First-principles data

We ran PW6B95-D3(BJ)//ωB97X-D3(BJ) on the complex formed between Hf(CH<sub>3</sub>CH<sub>2</sub>NCH<sub>3</sub>)<sub>4</sub> and SiH<sub>3</sub>OH in the gas phase before they react to yield Hf(CH<sub>3</sub>CH<sub>2</sub>NCH<sub>3</sub>)<sub>3</sub>(OSiH<sub>3</sub>) and CH<sub>3</sub>CH<sub>2</sub>NHCH<sub>3</sub> (singlet; second reactant: a molecular model of a lone silanol, in its smallest model; surface modeled: silica) (remark: not checked against measurements) and found that its enthalpy at 298 K relative to the separated reactants is -64.7 kJ/mol. We ran ωB97M-V//ωB97X-D3(BJ) on the reactant complex of the gas-phase abstraction Pt(MeCp)(CH3)3 + OH → Pt(MeCp)(CH2)(CH3)2 + H2O (doublet) (remark: not checked against measurements) and found that its enthalpy at 298 K relative to the separated reactants is -17.4 kJ/mol. When the reactant complex of the gas-phase reaction MoOF4 + B(OH)(OSiH3)2 → MoO(OB(OSiH3)2)F3 + HF (singlet; second reactant: a molecular model of boron's hydroxyl; surface modeled: silica) is calculated with PW6B95-D3(BJ)//ωB97X-D3(BJ) (remark: not checked against measurements), the enthalpy at 298 K relative to the separated reactants is -57.8 kJ/mol. We ran ωB97M-V//ωB97X-D3(BJ) on an intermediate along the protonolysis pathway IrF<sub>6</sub>(g) + HI(g) → IrF<sub>5</sub>I(g) + HF(g) (quartet, whose only reacting bonds are the old Ir-F and the new H-F) (remark: not checked against measurements; strong spin-orbit coupling is left out) and found that its enthalpy at 298 K relative to the separated reactants is -80.6 kJ/mol. When the encounter complex in the gas-phase protolytic reaction of AlH(CH<sub>3</sub>)<sub>2</sub> with N<sub>2</sub>H<sub>4</sub> yielding AlH(NH<sub>2</sub>NH)(CH<sub>3</sub>) and CH<sub>4</sub> (singlet spin state) is calculated with r2SCAN-D4//ωB97X-D3(BJ) (remark: not checked against measurements), the enthalpy at 298 K relative to the separated reactants is -114.4 kJ/mol. We ran PBE0-D3(BJ)//ωB97X-D3(BJ) on the reactant complex of the gas-phase reaction Si(CH3)3(NHSi(CH3)3) + B(OH)(OSiH3)2 → Si(CH3)3(OB(OSiH3)2) + Si(CH3)3(NH2) (singlet; second reactant: a molecular model of boron's hydroxyl; surface modeled: silica) (remark: not checked against measurements) and found that its enthalpy at 298 K relative to the separated reactants is -39.3 kJ/mol. We ran PW6B95-D3(BJ)//ωB97X-D3(BJ) on the entrance complex for the HfCl<sub>3</sub> + SiCl<sub>4</sub> abstraction channel of the gas-phase HfCl<sub>4</sub> + SiCl<sub>3</sub> reaction (spin doublet) (remark: not checked against measurements; strong spin-orbit coupling is left out) and found that its enthalpy at 298 K relative to the separated reactants is -26.7 kJ/mol. When the pre-reaction adduct of Al(CH<sub>3</sub>)<sub>3</sub> with the OSiH<sub>2</sub>OSiH<sub>2</sub>OSiH<sub>2</sub>OSiH<sub>2</sub> ring en route to Al(OSiH<sub>2</sub>OSiH<sub>2</sub>OSiH<sub>2</sub>OSiH<sub>2</sub>CH<sub>3</sub>)(CH<sub>3</sub>)<sub>2</sub> in the gas phase (singlet; second reactant: a molecular model of a siloxane ring of four Si; surface modeled: silica) is calculated with PW6B95-D3(BJ)//ωB97X-D3(BJ) (remark: not checked against measurements), the enthalpy at 298 K relative to the separated reactants is -63.4 kJ/mol. When the product complex of the gas-phase ligand exchange Ir(acac)(CO)2 + SiH2Cl2 → IrCl(CO)2 + SiH2ClOC(CH3)(CHC(CH3)(O)) (singlet; acac: acetylacetonate) is calculated with PBE0-D3(BJ)//ωB97X-D3(BJ) (remark: not checked against measurements), the enthalpy at 298 K relative to the separated reactants is -31.1 kJ/mol. When the complex of IrHF<sub>5</sub> with Al(CH<sub>3</sub>)<sub>2</sub>F formed when IrF<sub>6</sub> and AlH(CH<sub>3</sub>)<sub>2</sub> exchange ligands in the gas phase (total spin 3/2) is calculated with PBE0-D3(BJ)//ωB97X-D3(BJ) (remark: not checked against measurements; strong spin-orbit coupling is left out), the enthalpy at 298 K relative to the separated reactants is -483.7 kJ/mol. We ran PBE0-D3(BJ)//ωB97X-D3(BJ) on the reactant-complex minimum along the gas-phase reaction coordinate for MoO<sub>2</sub>Br<sub>2</sub> + C<sub>6</sub>H<sub>5</sub>OH → MoO(OC<sub>6</sub>H<sub>5</sub>)(OH)Br<sub>2</sub> (singlet; second reactant: a molecular model of a phenolic hydroxyl; surface modeled: an oxidised carbon mask, or a resist) (remark: not checked against measurements) and found that its enthalpy at 298 K relative to the separated reactants is -26.5 kJ/mol. We ran r2SCAN-D4//ωB97X-D3(BJ) on the complex of Ta(C<sub>2</sub>H<sub>5</sub>)Cl<sub>4</sub> with Al(C<sub>2</sub>H<sub>5</sub>)<sub>2</sub>Cl formed when TaCl<sub>5</sub> and Al(C<sub>2</sub>H<sub>5</sub>)<sub>3</sub> exchange ligands in the gas phase (singlet spin state) (remark: not checked against measurements) and found that its enthalpy at 298 K relative to the separated reactants is -117.3 kJ/mol. When the reactant complex of the gas-phase oxidative addition Ru(CH2CHCH2)2 + SiH2Cl2 → RuH(CH2CHCH2)2(SiHCl2) (singlet) is calculated with PBE0-D3(BJ)//ωB97X-D3(BJ) (remark: not checked against measurements), the enthalpy at 298 K relative to the separated reactants is -106.7 kJ/mol. When the encounter complex for gas-phase conversion of MoO<sub>2</sub>I<sub>2</sub> and BH<sub>3</sub> into MoH(O)<sub>2</sub>I and BH<sub>2</sub>I by ligand exchange (singlet spin state) is calculated with r2SCAN-D4//ωB97X-D3(BJ) (remark: not checked against measurements), the enthalpy at 298 K relative to the separated reactants is -95.6 kJ/mol. When the complex of MoO<sub>2</sub>(C<sub>2</sub>H<sub>5</sub>)I with Zn(C<sub>2</sub>H<sub>5</sub>)I formed when MoO<sub>2</sub>I<sub>2</sub> and Zn(C<sub>2</sub>H<sub>5</sub>)<sub>2</sub> exchange ligands in the gas phase (singlet spin state) is calculated with r2SCAN-D4//ωB97X-D3(BJ) (remark: not checked against measurements), the enthalpy at 298 K relative to the separated reactants is -95.8 kJ/mol. When the entrance complex for the In(CH<sub>2</sub>)(CH<sub>3</sub>)<sub>2</sub> + H<sub>2</sub>O abstraction channel of the gas-phase In(CH<sub>3</sub>)<sub>3</sub> + OH reaction (spin doublet) is calculated with PBE0-D3(BJ)//ωB97X-D3(BJ) (remark: not checked against measurements), the enthalpy at 298 K relative to the separated reactants is -140.1 kJ/mol. We ran PW6B95-D3(BJ)//ωB97X-D3(BJ) on the reactant complex of the gas-phase abstraction Ru(EtCp)(dmpd) + OH → Ru(cyclo[C(CH2CH2)CHCHCHCH])(dmpd) + H2O (doublet; dmpd: 2,4-dimethylpentadienyl) (remark: not checked against measurements) and found that its enthalpy at 298 K relative to the separated reactants is -131.3 kJ/mol. We ran PBE0-D3(BJ)//ωB97X-D3(BJ) on an intermediate of the gas-phase ligand exchange NbF5 + Al(N(CH3)2)3 → Nb(N(CH3)2)F4 + Al(N(CH3)2)2F (singlet state, old and new bonds both present) (remark: not checked against measurements) and found that its enthalpy at 298 K relative to the separated reactants is -168.4 kJ/mol. When the reactant complex of the gas-phase ligand exchange Al(CH3CH(CH3)O)(CH3)2 + AlH3 → AlH(CH3)2 + AlH2(CH3CH(CH3)O) (singlet spin state) is calculated with ωB97M-V//ωB97X-D3(BJ) (remark: not checked against measurements), the enthalpy at 298 K relative to the separated reactants is -102.1 kJ/mol. When the reactant complex of the gas-phase reaction Si(CH3)3(NHSi(CH3)3) + Si(OH)(OSiH3)3 → Si(OH)(CH3)3 + Si(CH3)3(NHSi(OSiH3)3) (singlet; second reactant: a molecular model of a lone silanol; surface modeled: silica) is calculated with r2SCAN-D4//ωB97X-D3(BJ) (remark: not checked against measurements), the enthalpy at 298 K relative to the separated reactants is -44.8 kJ/mol. When the reactant complex of the gas-phase ligand exchange Ru(EtCp)(dmpd) + Al(CH3)3 → Ru(EtCp)(CH3) + Al(dmpd)(CH3)2 (singlet; dmpd: 2,4-dimethylpentadienyl) is calculated with PBE0-D3(BJ)//ωB97X-D3(BJ) (remark: not checked against measurements), the enthalpy at 298 K relative to the separated reactants is -50.1 kJ/mol. When the complex of SiH<sub>2</sub>ICH<sub>3</sub> with Al(CH<sub>3</sub>)<sub>2</sub>I formed when SiH<sub>2</sub>I<sub>2</sub> and Al(CH<sub>3</sub>)<sub>3</sub> exchange ligands in the gas phase (singlet spin state) is calculated with PW6B95-D3(BJ)//ωB97X-D3(BJ) (remark: not checked against measurements), the enthalpy at 298 K relative to the separated reactants is -132.3 kJ/mol. When an intermediate formed when ScCl<sub>3</sub> undergoes gas-phase ligand exchange with SiH<sub>2</sub>Cl<sub>2</sub> to yield ScHCl<sub>2</sub> and SiHCl<sub>3</sub> (singlet state, old and new bonds both present) is calculated with PW6B95-D3(BJ)//ωB97X-D3(BJ) (remark: not checked against measurements), the enthalpy at 298 K relative to the separated reactants is 37.7 kJ/mol. We ran ωB97M-V//ωB97X-D3(BJ) (ωB97X-V for some structures) on the reactant-side complex (gas-phase addition, WOF<sub>4</sub> + BH<sub>3</sub> → WH(BH<sub>2</sub>O)F<sub>4</sub>) (singlet spin state) (remark: not checked against measurements) and found that its enthalpy at 298 K relative to the separated reactants is -43.0 kJ/mol.